Formula  Case  Theory  Remark  Saturation coverage (until sites run out or further molecules gain over 0.5 eV less than the first) [molecules per nm²]
bare TiN(100) slab  inhibitor layer of benzaldehyde (bound by benzaldehyde → benzaldehyde*), 1.78 nm² surface unit cell  optB88-vdW//r²SCAN+rVV10  r2SCAN+rVV10 missed its lab check on layers' densities and losses; some of the full layer's molecules are radicals  2.8